First-principles data

Sr3CaMn2O8 in P4mm; r2SCAN+U shifted to the HSE06 gap; refractive index at long wavelengths 2.21; electronic permittivity 4.89; refractive index at 589 nm 2.36; birefringence at long wavelengths 0.008; birefringence at 589 nm 0.047; onset of direct absorption at 1 per μm 2.61 eV